First-principles data

1. Al4Hf2NbC6 (R-3m), W substituting for Hf, 1 in 8: GGA-PBEsol (remark: doubtful) substitution energy E_sub 2.52 eV
2. monoclinic wolframite-type WCuO4, (010) surface, 16.6 Å thin film: GGA-PBEsol (remark: not the ground state; doubtful: two programs disagree under PBEsol) density of states N(E) averaged over approximately EF ± 0.2 eV 0.356 states/eV per atom, spin polarisation near the Fermi level -62.00 %, largest on-site spin moment 0.648 μB
3. AlGaIn4As6 (C222): r²SCAN length of lattice vector a 5.954 angstrom, lattice constant b 17.92 angstrom, c lattice constant 5.954 angstrom
4. CoTeS2 (R-3m), P atom occupying a S lattice site, dopant: P, 7.14%: r²SCAN (remark: doubtful: the cells may differ in a second way, such as a distortion that only some of them made, so their differences needn't come from the stated change) density of states N(E) averaged over approximately EF ± 0.4 eV 0.299 states/eV per atom